Within the study of a defect (r2SCAN, against HSE06's band edges), interstitial Cu in CaBi2Ta2O9 in Cmc21 is found to have a defect formation enthalpy at mid-gap E_F under the growth conditions most favourable to the defect of 1.45 eV and a Cu_i formation energy (E_F at midgap, elemental Cu reference) of 1.45 eV.
Within r²SCAN, MgAl₂GeN₄ in #7 is found to have an E_f of -1.2 eV/atom.
Ir₃Au₂B₂ in #194 was studied in r²SCAN, where its bulk modulus equals 228 GPa.
Ge on As's site in irarsite (IrAsS) in P213 was studied in the study of a defect (r2SCAN+rVV10, along one configuration coordinate), where its acceptor emission bandwidth at RT equals 0.15 eV.
MgPtTe in #216 was studied in r²SCAN, where its bulk modulus equals 98 GPa.
Mg₃Mo₂Se₇ in #149 was studied in HSE06+D3, where its E_f equals -0.9 eV/atom.
Within r²SCAN, Co₈Ir₁₅Zn₉ in #156 is found to have a theoretical density of 15.37 g cm⁻³, an energy relative to competing phases of 49 meV atom⁻¹ and an electronic density of states at the Fermi level N(E_F) of 0.57 per eV per atom.
Within r²SCAN, BiNb₅O₁₅ in #2 is found to have a V/N of 12 Å³ per atom.
V₂W₄O₁₇ in #12 was studied in r2SCANh, where its E_f equals -2.3 eV/atom.
Mn2Pd5In in Pbam was studied in r²SCAN, where its V/N equals 15 Å³ per atom.
Within r²SCAN, a κ-Hf₉W₄S(213̄0) slab is found to have a specific surface energy of 2.0 J/m^2.
Within r²SCAN, an elpasolite Rb₂NaGaF₆(111) slab is found to have an ionization potential (IP) of 6.4 eV.
bismuth oxyiodide in #166 was studied in r2SCAN+D4, where its net spin moment equals 0.0 μ_B/atom.
a Zn₂SiSe₄(001) slab in #82 was studied in r2SCAN+rVV10, where its specific surface energy equals 0.6 J/m^2.
Within r²SCAN, the (11-20) surface of K6Bi2O in R-3 (remark: on (11−20), nearest to K) is found to have a dissociative adsorption barrier of gas-phase H₂ (r2SCAN) of 0.02 eV.
In14Ga13Sb2P27 in R3 was studied in r2SCANh, where its net spin moment equals 0.0 μ_B/atom.
AsSeF in #14 was studied in HSE06, where its calculated bandgap energy equals 2.4 eV.
Within r²SCAN, ScPt₅Ga₂ in #139 is found to have an E_f of -0.9 eV/atom.
Within the study of adsorption in HSE06+D4 (starting from r2SCAN's structures), a KPbBiTeO₆(100) slab in #4 (slab: large) (remark: at this coverage) is found to have a H adsorption energy (HSE06+D4) of -0.29 eV.
KNiO₂ in #122 was studied in r2SCAN+U, where its V/N equals 15 Å³ per atom.
Within r2SCAN+U, ferric oxide in #36 is found to have a theoretical density of 3.33 g cm⁻³ and an energy relative to competing phases of 145 meV atom⁻¹. In experiments on Fe2O3 (hematite, R-3c), the density is 5.12 g/cm³.
Sc₄GeSe₃ in #139 was studied in r2SCAN+rVV10, where its bulk modulus equals 88 GPa.
Within r²SCAN, a Ti₃Ni₂Si₃(131) slab in #63 (spin-unpolarized) is found to have a specific surface energy of 2.0 J/m^2.
Within DD-r2SCANH with spin-orbit coupling, Na₂Cu₂MgZnTe₄ in #6 is found to have a calculated bandgap energy of 1.6 eV.
Within r2SCAN+rVV10, AgAlS2 in Pna21 is found to have an E_f of -0.9 eV/atom.
Within r2SCAN+rVV10, SeO2 in Pna21 is found to have a G of 16 GPa and an elastic modulus of 38 GPa.
Within PBEsol, SrCu2O2 in I41/amd (compare: mixture) is found to have a V_PBEsol of 14.29 Å³ per atom and an E_form at the PBEsol level of -1.399 eV/atom.
Within r²SCAN, Ta₂W₄Mo₃ in #129 is found to have a net spin moment of 0.0 μ_B/atom.
PdGeTeO₆ in #5 (spin-unpolarized) was studied in r²SCAN, where its E_f equals -1.1 eV/atom.
Within r2SCAN+rVV10, MoTeSe in P-6m2 is found to have a net spin moment of 0.0 μ_B/atom.
GeOsS in P212121 was studied in r2SCAN+rVV10, where its theoretical density equals 10.23 g cm⁻³, its energy relative to competing phases equals 17 meV atom⁻¹ and its cohesive energy (E_coh) equals 5.56 eV/atom.
NbNiB in #63 was studied in r²SCAN, where its theoretical density equals 8.11 g cm⁻³, its cohesive energy (E_coh) equals 6.35 eV/atom and its electronic density of states at the Fermi level N(E_F) equals 0.41 per eV per atom.